Relaxed structures from a DFT study of an ordered monolayer of the aminosilane C22H49NSi (O-H* + R-SiMe2(NMe2) → O-SiMe2R* + HNMe2, R = octadecyl) on α-quartz SiO2(10-10) with 7.6 vicinal silanols per nm²; 2.55 molecules per nm², 2 per cell

They can include metastable forms, forms that only their symmetry keeps from distorting, and reference structures, such as a clean host or a free molecule. Many lattices were held, and may come from another functional. Learned potentials proposed many of the starting structures, and made any amorphous part.

A slab (40 C, 96 H, 42 O and 20 Si atoms), relaxed in rev-vdW-DF2 with the first 30 atoms held:
198
Lattice="-5.9227 9.4128 0 -6.8601 -2.3532 0 0 0 54" pbc="T T F"
O -4.59 -0.913 1
O -8.851 1.44 1
O -6.252 6.147 1
H -5.534 -0.726 1.058
H -1.615 0.821 1.15
H -5.876 3.174 1.15
H -2.935 3.98 1.058
H -10.137 5.527 1.15
H -7.196 6.333 1.058
O -0.967 1.363 1.607
O -5.228 3.716 1.607
O -9.489 6.069 1.607
Si -8.277 0.477 2.166
Si -5.678 5.183 2.166
Si -9.939 7.536 2.166
O -6.882 1.069 2.729
O -4.283 5.776 2.729
O -8.544 8.129 2.729
O -2.525 2.757 3.334
O -6.786 5.111 3.334
O -11.047 7.464 3.334
O -4.532 1.14 3.897
O -8.793 3.493 3.897
O -6.193 8.199 3.897
Si -6.116 1.331 4.123
Si -10.377 3.684 4.123
Si -7.778 8.39 4.123
Si -3.119 1.723 4.425
Si -7.38 4.076 4.425
Si -11.641 6.429 4.425
O -2.099 0.49 4.661
O -6.359 2.842 4.669
O -10.617 5.197 4.66
O -6.72 0.268 5.189
O -4.071 5.001 5.246
O -8.3 7.358 5.278
O -3.361 2.499 5.833
O -7.595 4.855 5.838
O -11.827 7.205 5.836
Si -6.266 -0.72 6.392
Si -3.705 3.968 6.445
Si -7.823 6.343 6.46
O -4.922 -0.099 7.073
O -6.407 6.861 7.111
O -9.261 2.118 7.267
O -7.549 -0.863 7.379
O -4.99 3.913 7.44
O -8.989 6.28 7.603
O -6.822 2.123 8.212
O -2.603 -0.091 8.428
Si -4.203 0.209 8.504
Si -5.723 7.254 8.542
Si -8.374 2.465 8.571
O -10.968 4.727 8.562
Si -1.14 0.59 8.661
Si -5.456 2.92 8.651
Si -9.474 5.329 8.843
O -4.302 1.797 8.877
O -8.471 4.049 8.919
O -6.004 8.802 8.9
O -4.884 -0.708 9.665
O -6.345 6.3 9.742
H -5.856 -0.651 9.828
H -8.203 0.075 9.936
O -8.822 1.595 9.886
O -7.801 -0.838 9.993
O -5.667 3.721 10.045
H -5.986 4.66 9.967
H -7.305 6.394 9.956
O -9.227 6.135 10.237
H -4.418 5.462 10.995
H -7.655 8.332 11.215
H -3.261 -0.176 11.319
H -9.883 4.174 11.292
Si -9.237 1.819 11.531
H -6.041 -1.921 11.566
H -4.11 2.388 11.566
C -3.535 5.618 11.621
Si -9.52 6.799 11.777
C -8.601 8.43 11.774
H -11.753 5.76 11.914
H -2.496 1.735 12
H -6.236 0.632 12.138
C -3.172 2.596 12.102
H -7.102 2.948 12.112
C -11.362 6.769 12.131
C -7.72 2.162 12.586
H -6.783 5.157 12.562
H -3.874 5.779 12.654
H -2.403 -0.681 12.796
C -6.827 0.983 13.006
H -3.402 2.712 13.174
C -8.752 5.826 13.208
H -6.793 6.786 13.242
H -11.526 6.957 13.207
H -7.442 0.117 13.321
H -9.171 4.812 13.298
C -7.229 5.775 13.364
H -8.144 2.626 13.503
H -4.458 -0.161 13.587
H -5.314 2.267 13.836
H -4.895 4.5 14.043
C -5.871 1.365 14.143
H -9.17 6.381 14.078
C -4.877 0.262 14.517
C -6.801 5.215 14.726
H -4.845 6.132 14.724
H -8.311 8.552 14.806
H -3.194 1.561 14.881
H -7.246 4.211 14.867
C -5.285 5.124 14.869
H -5.413 -0.571 15.016
H -6.459 1.662 15.031
C -3.721 0.74 15.401
H -2.904 3.853 15.379
H -7.22 5.852 15.53
C -2.7 -0.35 15.736
H -5.969 8.121 15.708
H -1.015 0.998 15.833
H -9.699 3.137 16.043
C -3.254 4.479 16.225
C -4.781 4.55 16.19
H -4.116 1.179 16.336
H -5.204 3.537 16.341
C -1.452 0.181 16.443
H -9.101 8.282 16.36
H -7.706 0.843 16.638
H -10.498 5.264 16.73
C -6.306 8.526 16.683
H -5.586 -1.87 16.929
H -5.147 5.168 17.033
H -6.757 7.672 17.227
H -7.593 2.496 17.256
H -1.738 0.641 17.408
C -8.005 1.493 17.483
C -2.67 3.925 17.523
C -11.957 6.685 17.468
H -3.087 2.918 17.716
C -10.882 5.624 17.706
H -5.565 0.26 17.805
H -8.269 4.668 17.86
H -9.244 6.991 18.068
H -4.482 7.096 18.196
H -2.991 4.56 18.371
H -12.3 7.084 18.443
H -5.441 1.901 18.452
C -9.715 6.12 18.561
C -5.841 0.891 18.671
C -7.364 0.965 18.764
C -8.649 5.057 18.826
H -3.351 -0.296 18.931
H -7.768 -0.042 18.988
H -6.097 4.003 19.092
H -6.967 6.387 19.113
H -9.115 4.194 19.341
H -10.106 6.494 19.528
H -3.261 1.329 19.623
H -7.653 1.61 19.616
C -7.476 5.57 19.663
C -3.638 0.305 19.815
C -5.163 0.341 19.924
C -6.456 4.489 20.019
H -5.539 -0.681 20.123
H -7.03 8.555 20.089
H -4.73 5.781 20.199
H -3.929 3.381 20.336
H -6.957 3.695 20.608
H -7.863 6.028 20.594
H -1.068 0.77 20.781
H -5.455 0.951 20.802
C -5.26 5.021 20.808
C -1.424 -0.261 20.968
C -2.95 -0.262 21.056
C -4.272 3.934 21.232
H -9.229 8.117 21.228
H -9.384 2.846 21.342
H -11.656 5.748 21.256
H -8.574 0.453 21.566
H -5.624 5.554 21.708
H -3.264 0.321 21.945
H -4.796 3.192 21.866
C -3.056 4.473 21.986
H -11.668 7.343 22.025
C -11.999 6.295 22.157
C -6.665 8.606 22.223
C -8.948 1.024 22.431
H -9.413 5.257 22.423
H -6.997 7.564 22.396
H -3.398 5.046 22.868
H -8.076 1.44 22.959
H -1.085 -0.228 23.103
H -2.584 2.664 23.11
C -9.791 5.772 23.323
H -9.444 6.816 23.279
C -11.317 5.704 23.391
H -4.779 7.006 23.513
H -9.322 5.299 24.2
H -11.672 6.237 24.293

A slab (40 C, 96 H, 42 O and 20 Si atoms), relaxed in rev-vdW-DF2 with the first 30 atoms held:
198
Lattice="12.7828 -7.0596 0 2.5992 4.7064 0 0 0 54" pbc="T T F"
O 10.792 -3.266 1
O 6.531 -0.913 1
O 2.27 1.44 1
H 9.848 -3.079 1.058
H 13.767 -1.532 1.15
H 5.587 -0.726 1.058
H 9.506 0.821 1.15
H 1.326 1.627 1.058
H 5.245 3.174 1.15
O 11.816 -5.697 1.607
O 7.555 -3.343 1.607
O 3.294 -0.99 1.607
Si 11.366 -4.23 2.166
Si 7.105 -1.877 2.166
Si 2.844 0.477 2.166
O 12.761 -3.637 2.729
O 8.5 -1.284 2.729
O 4.239 1.069 2.729
O 10.258 -4.302 3.334
O 5.997 -1.949 3.334
O 1.736 0.404 3.334
O 10.85 -1.213 3.897
O 6.589 1.14 3.897
O 2.328 3.493 3.897
Si 13.527 -3.376 4.123
Si 9.266 -1.023 4.123
Si 5.005 1.331 4.123
Si 9.664 -5.337 4.425
Si 5.403 -2.984 4.425
Si 1.142 -0.631 4.425
O 13.287 -1.86 4.659
O 9.024 0.489 4.665
O 4.759 2.841 4.668
O 8.681 -2.064 5.234
O 4.448 0.275 5.216
O 12.992 -4.407 5.268
O 9.411 -4.565 5.832
O 5.218 -2.208 5.838
O 0.934 0.152 5.836
Si 9.116 -3.079 6.424
Si 4.921 -0.714 6.41
Si 13.374 -5.443 6.466
O 10.497 -2.541 7.095
O 6.29 -0.141 7.095
O 1.907 2.135 7.281
O 3.659 -0.782 7.43
O 12.087 -5.571 7.455
O 7.918 -3.135 7.532
O 12.832 -2.582 8.372
O 4.32 2.297 8.352
Si 11.256 -2.219 8.492
O 8.609 -0.067 8.506
Si 6.997 0.197 8.529
Si 2.728 2.543 8.619
Si 14.225 -1.781 8.728
Si 3.176 -1.738 8.657
Si 7.483 -4.115 8.764
O 11.152 -0.636 8.825
O 6.855 1.783 8.865
O 2.563 4.122 8.986
O 10.615 -3.099 9.737
O 6.344 -0.694 9.724
H 9.65 -3.021 9.939
H 5.381 -0.655 9.91
H 2.852 0.057 9.941
O 2.228 1.653 9.899
H 11.152 -4.686 10.008
O 3.261 -0.848 10.026
O 11.507 -5.612 10.088
O 7.697 -3.303 10.168
H 8.157 -0.672 11.127
H 9.807 -1.288 11.446
H 0.743 -0.241 11.362
H 13.97 -2.831 11.587
Si 2.072 1.816 11.599
H 4.992 -2.374 11.67
H 4.215 0.769 11.706
H 12.721 -4.1 11.752
Si 7.177 -3.574 11.767
C 9.039 -0.57 11.773
H 4.487 2.498 11.862
C 13.745 -3.806 12.035
H 6.284 -1.273 12.217
C 1.195 0.292 12.207
C 3.843 1.68 12.219
C 5.907 -2.303 12.281
H 12.315 -0.705 12.534
H 9.454 -2.943 12.581
H 1.878 -0.39 12.731
H 8.748 -0.841 12.799
H 0.385 0.57 12.896
C 8.637 -3.569 12.97
H 13.759 -3.691 13.134
H 6.004 0.766 13.204
H 5.63 -2.504 13.329
C 9.243 -4.912 13.403
C 4.035 1.451 13.729
H 11.063 -0.898 13.772
H 11.518 -6.36 13.923
H 8.272 -3.037 13.874
H 3.477 0.546 14.037
C 5.52 1.263 14.066
H 6.007 2.255 14.143
H 11.004 -3.918 14.163
H 3.61 2.285 14.32
C 10.294 -4.7 14.499
H 7.688 -0.25 14.487
C 11.08 -5.958 14.853
H 0.77 -0.144 15.073
H 12.992 -2.036 15.226
H 5.293 -0.534 15.242
C 5.827 0.435 15.314
H 9.797 -4.294 15.404
C 7.328 0.171 15.445
H 12.813 -4.863 15.544
H 9.543 -1.483 15.613
H 7.863 1.135 15.569
C 12.196 -5.726 15.871
C 0.318 0.115 16.049
H 2.851 -1.062 16.197
H 5.444 0.936 16.222
H 2.303 3.946 16.342
H 7.195 -1.736 16.459
C 9.243 -1.04 16.584
C 7.737 -0.774 16.571
H 9.783 -0.073 16.655
H 11.759 -5.437 16.847
H 11.504 -2.66 16.753
H 2.024 1.211 16.809
C 1.432 0.312 17.076
C 2.363 -0.895 17.178
H 4.861 -2.119 17.376
H 4.358 2.904 17.377
H 7.425 -0.355 17.546
H 9.179 -2.928 17.643
C 11.214 -2.191 17.713
C 9.704 -1.954 17.718
H 11.736 -1.213 17.745
H 13.524 -3.724 17.903
H 4.039 0.148 18.068
H 0.986 0.519 18.068
C 4.353 -1.974 18.349
C 3.432 -0.759 18.261
H 6.34 1.822 18.512
H 6.834 -3.224 18.561
H 9.403 -1.516 18.688
H 11.2 -4.047 18.826
C 13.219 -3.269 18.864
C 11.705 -3.061 18.868
H 13.723 -2.281 18.907
H 2.783 2.298 19.08
H 2.941 -0.599 19.24
H 6.015 -0.964 19.298
C 6.316 -3.094 19.532
C 5.401 -1.873 19.456
H 8.749 -4.398 19.744
H 8.297 0.703 19.67
H 11.401 -2.602 19.829
H 13.231 -5.134 19.958
C 13.716 -4.139 20.017
C 2.451 2.742 20.038
H 2.934 3.738 20.095
H 4.815 1.305 20.268
H 4.893 -1.732 20.429
H 7.973 -2.109 20.514
C 8.261 -4.242 20.727
C 7.351 -3.016 20.652
H 10.731 -5.503 20.886
H 10.244 -0.439 20.909
H 13.388 -3.697 20.976
H 2.482 0.87 21.124
C 4.467 1.726 21.232
C 2.947 1.874 21.195
H 4.929 2.73 21.311
H 6.806 0.25 21.401
H 9.938 -3.222 21.631
H 6.835 -2.885 21.622
C 9.334 -4.133 21.811
C 10.261 -5.346 21.877
H 12.761 -6.61 22.014
H 12.26 -1.55 22.078
H 2.596 2.303 22.153
H 4.497 -0.152 22.308
C 6.495 0.676 22.373
C 4.975 0.846 22.374
H 6.97 1.674 22.434
H 11.951 -4.311 22.733
H 8.848 -3.986 22.795
C 11.356 -5.22 22.937
C 12.279 -6.437 22.99
H 14.314 -2.643 23.249
H 4.652 1.277 23.342
H 6.555 -1.21 23.467
H 8.104 -0.336 23.455
C 7.011 -0.207 23.507
H 13.077 -6.314 23.739
H 10.889 -5.063 23.927
H 6.77 0.228 24.49

A slab (12 H, 42 O and 18 Si atoms), relaxed in rev-vdW-DF2 with the first 30 atoms held:
72
Lattice="12.7828 -7.0596 0 2.5992 4.7064 0 0 0 54" pbc="T T F"
O 10.792 -3.266 1
O 6.531 -0.913 1
O 2.27 1.44 1
H 9.848 -3.079 1.058
H 13.767 -1.532 1.15
H 5.587 -0.726 1.058
H 9.506 0.821 1.15
H 1.326 1.627 1.058
H 5.245 3.174 1.15
O 11.816 -5.697 1.607
O 7.555 -3.343 1.607
O 3.294 -0.99 1.607
Si 11.366 -4.23 2.166
Si 7.105 -1.876 2.166
Si 2.844 0.477 2.166
O 12.761 -3.637 2.729
O 8.5 -1.284 2.729
O 4.239 1.069 2.729
O 10.258 -4.302 3.334
O 5.997 -1.949 3.334
O 1.736 0.404 3.334
O 10.85 -1.213 3.897
O 6.589 1.14 3.897
O 2.328 3.493 3.897
Si 13.527 -3.376 4.123
Si 9.266 -1.023 4.123
Si 5.005 1.331 4.123
Si 9.664 -5.337 4.425
Si 5.403 -2.984 4.425
Si 1.142 -0.631 4.425
O 13.284 -1.863 4.663
O 9.022 0.489 4.664
O 4.763 2.843 4.663
O 12.959 -4.418 5.236
O 8.698 -2.064 5.237
O 4.438 0.289 5.237
O 9.46 -4.555 5.835
O 5.2 -2.202 5.835
O 0.937 0.149 5.835
Si 13.363 -5.439 6.433
Si 9.103 -3.084 6.435
Si 4.841 -0.731 6.434
O 10.422 -2.508 7.207
O 6.161 -0.157 7.207
O 1.902 2.193 7.203
O 12.081 -5.568 7.425
O 7.82 -3.218 7.427
O 3.556 -0.863 7.424
O 12.783 -2.44 8.485
O 8.52 -0.089 8.485
O 4.26 2.259 8.48
Si 11.185 -2.163 8.602
Si 6.923 0.191 8.602
Si 2.664 2.54 8.598
Si 14.24 -1.736 8.735
Si 9.975 0.619 8.738
Si 5.713 2.972 8.734
O 11.037 -0.589 8.969
O 6.778 1.766 8.963
O 2.519 4.115 8.958
O 10.609 -3.108 9.825
O 6.344 -0.748 9.827
O 2.082 1.601 9.822
O 11.805 -5.524 10.072
H 11.342 -4.643 10.096
O 7.533 -3.164 10.072
H 9.658 -3.048 10.077
H 7.069 -2.283 10.093
O 3.265 -0.813 10.07
H 5.392 -0.69 10.076
H 2.802 0.068 10.09
H 1.13 1.661 10.071

A slab (40 C, 96 H, 42 O and 20 Si atoms), relaxed in rev-vdW-DF2 with the first 30 atoms held:
198
Lattice="-5.9227 9.4128 0 -6.8601 -2.3532 0 0 0 54" pbc="T T F"
O -4.59 -0.913 1
O -8.851 1.44 1
O -6.252 6.147 1
H -5.534 -0.726 1.058
H -1.615 0.821 1.15
H -5.876 3.174 1.15
H -2.935 3.98 1.058
H -10.137 5.527 1.15
H -7.196 6.333 1.058
O -0.967 1.363 1.607
O -5.228 3.716 1.607
O -9.489 6.069 1.607
Si -8.277 0.477 2.166
Si -5.678 5.183 2.166
Si -9.939 7.536 2.166
O -6.882 1.069 2.729
O -4.283 5.776 2.729
O -8.544 8.129 2.729
O -2.525 2.757 3.334
O -6.786 5.111 3.334
O -11.047 7.464 3.334
O -4.532 1.14 3.897
O -8.793 3.493 3.897
O -6.193 8.199 3.897
Si -6.116 1.331 4.123
Si -10.377 3.684 4.123
Si -7.778 8.39 4.123
Si -3.119 1.723 4.425
Si -7.38 4.076 4.425
Si -11.641 6.429 4.425
O -2.099 0.49 4.661
O -6.359 2.842 4.669
O -10.617 5.197 4.66
O -6.719 0.268 5.19
O -4.071 5 5.246
O -8.301 7.357 5.276
O -3.362 2.499 5.833
O -7.592 4.855 5.838
O -11.828 7.205 5.836
Si -6.27 -0.721 6.393
Si -3.703 3.968 6.446
Si -7.818 6.344 6.457
O -4.927 -0.102 7.08
O -6.398 6.867 7.098
O -9.256 2.121 7.262
O -7.555 -0.863 7.378
O -4.985 3.915 7.447
O -8.977 6.281 7.605
O -6.82 2.125 8.213
O -2.605 -0.092 8.43
Si -4.205 0.206 8.509
Si -5.718 7.258 8.531
Si -8.373 2.464 8.572
O -10.964 4.74 8.556
Si -1.142 0.591 8.661
Si -5.455 2.92 8.655
Si -9.467 5.333 8.844
O -4.302 1.795 8.88
O -8.474 4.046 8.927
O -6.005 8.804 8.896
O -4.88 -0.713 9.674
O -6.342 6.299 9.726
H -5.853 -0.67 9.831
H -8.199 0.074 9.938
O -8.824 1.591 9.884
H -7.302 6.395 9.941
O -7.799 -0.84 9.994
H -5.982 4.658 9.974
O -5.668 3.718 10.05
O -9.212 6.145 10.232
H -4.361 5.542 10.88
H -7.621 8.332 11.219
H -3.225 -0.169 11.299
H -9.818 4.186 11.323
Si -9.26 1.822 11.522
H -4.141 2.394 11.558
C -10.389 3.289 11.581
H -5.98 -1.774 11.708
H -11.785 5.865 11.719
Si -9.5 6.811 11.773
C -8.574 8.438 11.766
H -2.528 1.742 11.997
H -6.249 0.663 12.132
C -3.204 2.603 12.095
H -7.146 2.965 12.136
C -11.344 6.792 12.125
C -7.755 2.163 12.595
H -6.774 5.132 12.562
H -3.946 5.784 12.588
H -2.386 -0.667 12.789
C -6.847 0.993 13.004
H -3.436 2.722 13.166
C -8.73 5.843 13.207
H -11.507 6.781 13.216
H -6.757 6.774 13.208
H -7.451 0.114 13.308
H -9.165 4.837 13.319
C -7.207 5.772 13.354
H -8.193 2.608 13.515
H -4.445 -0.102 13.567
H -5.36 2.293 13.858
C -5.9 1.374 14.147
H -4.869 4.497 14.072
H -9.133 6.419 14.072
C -4.885 0.285 14.503
C -6.78 5.235 14.726
H -4.819 6.144 14.719
H -2.38 -0.788 14.795
H -3.241 1.617 14.926
H -7.229 4.234 14.882
C -5.266 5.142 14.88
H -5.408 -0.574 14.972
H -6.495 1.643 15.04
C -3.754 0.767 15.416
H -2.891 3.89 15.442
H -7.201 5.887 15.517
C -2.711 -0.306 15.735
H -5.975 8.196 15.728
H -1.047 1.065 15.865
H -9.695 3.18 16.09
C -4.779 4.594 16.22
C -3.253 4.523 16.277
H -9.098 8.3 16.335
H -4.171 1.171 16.357
H -5.205 3.585 16.386
C -1.479 0.236 16.462
H -7.71 0.903 16.724
C -6.321 8.593 16.704
H -10.514 5.347 16.766
H -5.615 -1.789 16.965
H -5.156 5.231 17.045
H -6.766 7.731 17.24
H -7.61 2.56 17.332
H -1.783 0.682 17.429
C -11.983 6.761 17.499
C -8.02 1.556 17.563
C -2.685 3.984 17.587
C -10.901 5.707 17.74
H -3.101 2.976 17.784
H -5.581 0.333 17.9
H -8.291 4.758 17.892
H -9.269 7.084 18.099
H -11.355 4.824 18.232
H -3.016 4.625 18.428
H -5.463 1.98 18.532
H -12.335 7.153 18.473
C -9.737 6.211 18.594
C -5.86 0.971 18.76
C -7.384 1.04 18.851
C -8.666 5.152 18.858
H -3.369 -0.207 19.025
H -7.784 0.032 19.079
H -6.127 4.079 19.137
H -6.972 6.474 19.122
H -9.127 4.291 19.381
H -10.128 6.584 19.561
H -3.28 1.422 19.707
H -7.678 1.689 19.698
C -7.488 5.671 19.684
C -3.656 0.4 19.906
C -5.18 0.434 20.018
C -6.477 4.587 20.057
H -5.554 -0.588 20.225
H -4.728 5.854 20.202
H -7.056 8.646 20.174
H -3.972 3.442 20.407
H -7.87 6.145 20.609
H -6.984 3.809 20.662
C -5.272 5.12 20.831
H -1.08 0.861 20.862
H -5.473 1.05 20.89
C -1.441 -0.168 21.053
C -2.967 -0.159 21.15
H -9.388 2.905 21.346
C -4.303 4.028 21.286
H -11.682 5.832 21.312
H -9.249 8.223 21.332
H -8.638 0.499 21.671
H -5.627 5.684 21.715
H -4.839 3.317 21.944
H -3.273 0.433 22.035
C -3.076 4.571 22.019
H -11.675 7.424 22.086
C -12.01 6.377 22.22
C -6.675 8.697 22.304
H -9.438 5.316 22.424
C -8.993 1.12 22.51
H -7.011 7.657 22.481
H -3.405 5.186 22.876
H -8.106 1.539 23.013
H -1.083 -0.134 23.187
H -2.641 2.806 23.226
C -9.788 5.825 23.338
H -9.428 6.866 23.298
C -11.312 5.777 23.441
H -4.786 7.084 23.569
H -9.303 5.337 24.198
H -11.641 6.315 24.349

A slab (40 C, 96 H, 42 O and 20 Si atoms), relaxed in rev-vdW-DF2 with the first 30 atoms held:
198
Lattice="-5.9227 9.4128 0 -6.8601 -2.3532 0 0 0 54" pbc="T T F"
O -4.59 -0.913 1
O -8.851 1.44 1
O -6.252 6.147 1
H -5.534 -0.726 1.058
H -1.615 0.821 1.15
H -5.876 3.174 1.15
H -2.935 3.98 1.058
H -10.137 5.527 1.15
H -7.196 6.333 1.058
O -0.967 1.363 1.607
O -5.228 3.716 1.607
O -9.489 6.069 1.607
Si -8.277 0.477 2.166
Si -5.678 5.183 2.166
Si -9.939 7.536 2.166
O -6.882 1.069 2.729
O -4.283 5.776 2.729
O -8.544 8.129 2.729
O -2.525 2.757 3.334
O -6.786 5.111 3.334
O -11.047 7.464 3.334
O -4.532 1.14 3.897
O -8.793 3.493 3.897
O -6.193 8.199 3.897
Si -6.116 1.331 4.123
Si -10.377 3.684 4.123
Si -7.778 8.39 4.123
Si -3.119 1.723 4.425
Si -7.38 4.076 4.425
Si -11.641 6.429 4.425
O -2.099 0.491 4.662
O -6.359 2.842 4.669
O -10.615 5.198 4.657
O -6.687 0.277 5.225
O -4.09 4.999 5.242
O -8.313 7.34 5.244
O -3.327 2.517 5.834
O -7.588 4.847 5.841
O -11.854 7.194 5.837
Si -6.154 -0.71 6.406
Si -3.594 4.008 6.427
Si -7.833 6.346 6.436
O -4.72 -0.15 6.936
O -9.059 2.235 7.054
O -6.439 6.853 7.102
O -9.03 6.287 7.54
O -7.269 -0.76 7.581
O -4.759 3.944 7.58
O -2.351 -0.138 8.1
Si -3.939 0.111 8.344
O -6.702 2.226 8.327
O -10.928 4.549 8.266
Si -8.293 2.526 8.456
Si -5.667 7.157 8.508
Si -0.972 0.53 8.69
Si -5.242 2.851 8.692
Si -9.535 5.274 8.706
O -4.138 1.677 8.769
O -8.442 4.081 8.926
O -5.847 8.721 8.921
O -4.569 -0.731 9.579
O -8.894 1.546 9.645
H -10.253 7.726 9.677
O -6.227 6.268 9.757
H -2.979 3.999 9.88
H -5.93 5.338 9.881
H -1.478 2.223 10.047
O -1.188 1.282 10.112
O -9.709 6.155 10.059
O -5.246 3.602 10.163
H -6.247 0.687 11.102
H -3.391 1.304 11.392
H -5.88 -1.779 11.712
H -7.527 1.807 11.655
Si -5.258 2.891 11.734
H -8.621 3.946 11.722
Si -9.833 6.11 11.746
C -6.488 1.489 11.819
H -8.473 8.179 11.814
H -5.451 8.29 11.781
H -10.372 3.694 11.911
H -2.729 2.832 12.022
C -3.581 2.14 12.084
C -9.524 4.325 12.225
C -11.568 6.656 12.162
H -7.556 6.793 12.411
C -8.546 7.283 12.461
H -5.321 5.226 12.677
H -6.427 1.043 12.829
C -5.755 4.245 12.942
H -6.849 4.37 12.871
H -3.591 1.723 13.106
H -9.394 4.192 13.311
H -11.7 6.744 13.252
H -3.296 4.107 13.716
H -3.899 -1.112 13.884
C -8.888 7.708 13.903
H -1.566 -0.045 13.987
H -6.055 7.327 14.129
C -5.343 3.853 14.378
H -5.523 2.773 14.546
H -9.114 6.815 14.519
C -7.802 8.519 14.626
C -3.87 4.18 14.655
H -8.076 1.14 14.836
H -3.787 5.237 14.962
C -6.575 7.698 15.031
H -5.986 4.368 15.114
H -10.657 5.15 15.189
H -3.295 2.232 15.406
H -12.2 7.09 15.436
H -2.319 -0.45 15.541
H -6.909 6.797 15.581
C -3.186 3.297 15.694
C -8.561 1.285 15.822
C -5.583 8.47 15.908
H -5.831 0.615 16.03
H -8.453 2.363 16.056
H -8.394 5.105 16.24
C -11.153 5.337 16.162
H -7.918 -0.611 16.647
H -4.548 6.692 16.566
H -3.685 3.395 16.676
H -9.934 7.035 16.744
C -7.822 0.468 16.877
H -6.065 8.718 16.874
C -6.343 0.838 16.989
H -6.251 1.935 17.129
C -10.158 6.012 17.105
C -8.854 5.222 17.243
H -3.622 0.264 17.321
H -6.071 5.028 17.259
H -9.085 4.196 17.587
H -8.31 0.613 17.86
H -7.636 6.897 17.881
H -5.706 -0.97 17.994
C -5.624 0.124 18.131
H -10.62 6.136 18.104
C -7.839 5.853 18.195
C -4.153 0.514 18.261
H -3.727 4.957 18.263
C -6.52 5.083 18.27
H -4.073 1.615 18.364
H -1.444 -0.032 18.638
H -6.722 4.034 18.564
H -5.33 6.753 18.963
H -6.146 0.349 19.081
C -5.51 5.694 19.239
H -8.281 5.923 19.209
H -8.236 2.495 19.296
C -4.176 4.949 19.275
H -9.451 8.158 19.336
C -3.45 -0.156 19.439
H -4.354 3.882 19.517
C -1.979 0.235 19.571
H -1.895 1.337 19.655
H -12.066 6.719 19.931
H -9.875 4.253 20.035
C -8.695 2.462 20.304
C -10.041 3.184 20.274
H -5.946 5.719 20.257
H -3.984 0.098 20.374
H -5.91 2.35 20.388
H -8.853 1.389 20.527
H -7.308 7.893 20.684
C -1.279 -0.42 20.76
C -12.581 6.997 20.872
H -6.551 -1.316 20.955
H -7.57 4.127 21.089
H -9.89 6.417 21.192
C -7.729 3.057 21.326
H -3.626 5.521 21.288
C -6.373 2.355 21.395
H -3.567 2.314 21.462
H -1.798 -0.129 21.694
H -6.52 1.29 21.666
C -11.873 6.327 22.05
H -5.122 7.581 21.966
H -5.289 4.074 22.118
C -10.39 6.685 22.144
H -10.285 7.784 22.235
H -8.202 3.036 22.327
C -5.415 3.009 22.391
H -7.684 6.083 22.44
C -4.048 2.329 22.454
H -4.141 1.283 22.791
H -12.38 6.612 22.993
H -3.369 2.847 23.15
H -9.763 4.912 23.215
C -9.662 6.011 23.306
H -5.878 3.008 23.394
C -8.179 6.376 23.385
H -8.079 7.475 23.447
H -10.158 6.286 24.257
H -7.536 4.63 24.524
C -7.457 5.728 24.565
H -6.387 5.986 24.575
H -7.892 6.057 25.523

A slab (12 H, 42 O and 18 Si atoms), relaxed in rev-vdW-DF2 with the first 30 atoms held:
72
Lattice="-5.9227 9.4128 0 -6.8601 -2.3532 0 0 0 54" pbc="T T F"
O -4.59 -0.913 1
O -8.851 1.44 1
O -6.252 6.147 1
H -5.534 -0.726 1.058
H -1.615 0.821 1.15
H -5.876 3.174 1.15
H -2.935 3.98 1.058
H -10.137 5.527 1.15
H -7.196 6.333 1.058
O -0.967 1.363 1.607
O -5.228 3.716 1.607
O -9.489 6.069 1.607
Si -8.277 0.477 2.166
Si -5.678 5.183 2.166
Si -9.939 7.536 2.166
O -6.882 1.069 2.729
O -4.283 5.776 2.729
O -8.544 8.129 2.729
O -2.525 2.757 3.334
O -6.786 5.111 3.334
O -11.047 7.464 3.334
O -4.532 1.14 3.897
O -8.793 3.493 3.897
O -6.193 8.199 3.897
Si -6.116 1.331 4.123
Si -10.377 3.684 4.123
Si -7.778 8.39 4.123
Si -3.119 1.723 4.425
Si -7.38 4.076 4.425
Si -11.641 6.429 4.425
O -2.097 0.491 4.66
O -6.359 2.844 4.67
O -10.619 5.195 4.661
O -6.674 0.284 5.237
O -4.069 4.996 5.246
O -8.346 7.337 5.23
O -3.319 2.509 5.835
O -7.608 4.848 5.84
O -11.848 7.201 5.836
Si -6.149 -0.706 6.422
Si -3.598 3.994 6.428
Si -7.845 6.354 6.422
O -4.723 -0.153 6.978
O -6.439 6.898 7.025
O -9.086 2.182 7.129
O -4.814 3.916 7.52
O -7.277 -0.743 7.586
O -8.991 6.299 7.585
O -2.347 -0.119 8.12
O -10.946 4.542 8.192
Si -3.935 0.107 8.388
O -6.722 2.209 8.389
Si -5.683 7.182 8.439
Si -8.315 2.498 8.523
Si -0.966 0.549 8.707
Si -5.253 2.844 8.658
Si -9.564 5.25 8.682
O -4.149 1.685 8.796
O -8.477 4.065 8.935
O -5.824 8.741 8.882
O -4.545 -0.733 9.626
O -6.261 6.299 9.675
O -8.864 1.548 9.756
H -5.953 5.375 9.817
H -10.163 7.76 9.813
H -2.949 3.962 10.002
O -1.173 1.274 10.14
H -1.435 2.223 10.115
O -5.2 3.755 10.057
O -9.801 6.094 10.081
H -10.559 5.836 10.636
H -5.467 3.31 10.882
